Calculated properties

crystal  symmetry  system  theory  result
ZrTaIr2Si2  Pmn21  -  r²SCAN+SOC  density of states within about 0.4 eV of the Fermi level 0.444 states/eV per atom
ordered Ga0.5Al0.5N  No. 123  (110) slab, d_slab = 6.2 Å  PBEsol  surface energy 1.25 J/m2